First-principles data

We ran PBEsol on HSE06 geometries on the C_O–S_O center in monoclinic HfO2 (No. 14) (charge -1, spin 1/2, on the O site with 4 Hf at a mean 2.20 Å and the O site with 3 Hf at a mean 2.08 Å, about C1 symmetry, nucleus: Hf with 6 O at 2.09 to 2.21 Å and 1 S at 2.42 Å, 4.55 Å from the atom with the most spin) (remark: this charge is never the stable one) and found that its net spin within the atom's Voronoi cell is 0.043 electrons.
When the point defect Pt_i in 4H-CSi (No. 186) (4H polytype, charge +1, spin 1/2, about C1 symmetry, nucleus: C with 3 Si at 1.79 to 2.17 Å and 1 Pt at 1.93 Å, with the most spin) is calculated with r2SCAN on HSE06 geometries, the net spin within the atom's Voronoi cell is 0.491 electrons.
When the Se_Si–Te_Si center in diamond cubic Si (No. 227) (charge +1, spin 1/2, about C3v symmetry, nucleus: Si with 4 Si at 2.34 to 2.36 Å, 5.79 Å from the atom with the most spin, mean of 3 alike) is calculated with hybrid DFT (HSE06) (remark: probably depends on the cell's size; sensitive to the k-mesh), the net spin within the atom's Voronoi cell is 0.005 electrons, the s-projected spin magnetization within the atom's PAW sphere is 0.002 electrons and the local p-channel spin population (PAW-sphere projection) is 0.001 electrons.
When the La_Hf–Y_Zr center in HfO4Zr (No. 7) (polar orthorhombic phase, Hf and Zr in alternate (001) planes, charge -1, spin 1/2, about C1 symmetry, nucleus: Hf with 7 O at 2.02 to 2.22 Å, 2.2 Å from the atom with the most spin) is calculated with hybrid DFT (HSE06) (remark: this charge is never the stable one; the defect's images may have set the spin's place), the net spin within the atom's Voronoi cell is -0.019 electrons, the s-projected spin magnetization within the atom's PAW sphere is -0.001 electrons, the local p-channel spin population (PAW-sphere projection) is -0.001 electrons and the d-projected spin magnetization within the atom's PAW sphere is -0.018 electrons.